With r2SCAN+rVV10, we obtain for ZnSnS [P2₁] a heat of formation of -0.59 eV per atom.

With r2SCAN, we obtain for half-Heusler FeTiTe a G of 83 GPa and a Young's modulus E of 212 GPa.

Calculations on Mn₂Sc₂S₅ [R3m] with r2SCAN+rVV10 yield a heat of formation of -1.72 eV per atom.

With r2SCAN+rVV10, we obtain for Mg₂WSe₅ [Pnnm] a magnetic moment of 0.00 μB/atom.

With r2SCAN+rVV10, we obtain for GaAsO4 [P21/c] a magnetic moment of 0.00 μB/atom.

Calculations on NiAl₂ZrN₄ [P3m1] with r2SCAN yield a calculated density of 4.84 g/cm^3, an energy above the convex hull of competing phases of 135 meV/atom and an energy of cohesion of 5.79 eV per atom.

Calculations on LiGeSe [C2/c] (start: HSE06) with G0W0 from HSE06 with spin-orbit coupling yield an energy margin of the topological classification (G0W0) of 0.13 eV and a signed inversion gap at the G0W0 level (negative when bands are inverted) of 0.13 eV.

Calculations on InSi₃N₅ [P2₁2₁2₁] with r2SCAN yield a heat of formation of -0.96 eV per atom.